crystal  system  theory  remark  core-level Zr 3d5/2 binding-energy shift (relative to the substrate's own line) [eV]
ZrO$_{2}$($\bar{1}$11) (monoclinic, hydroxylated, bridging OH at 4.5 nm⁻²)  surface Zr atom (bonded to 6 O, and to N of the adsorbate; 1.5 Å below the adsorbate-free surface's top heavy atom) beside intact adsorbed HNMe2, adsorbed at a surface density of 0.75 × 10¹⁴ per cm²  HSE06 ΔSCF on r2SCAN+rVV10 geometries  its lab check passed, but had no case like this; less sure for a transition metal in a compound  -0.28